Calculations on C at an interstitial site (C(i)) in Re [P63/mmc, no. 194] (CH4/H2 atmosphere at 1 bar per gas, in the absence of compound formation) with PBEsol on rescaled r²SCAN geometries (remark: the same calculation in r2SCAN missed its lab check on heats of solution) yield a log10 of the solubility in C atoms per host atom (100 °C) of -10.0 and a log10 of the solubility in C atoms per host atom (400 °C) of -3.3.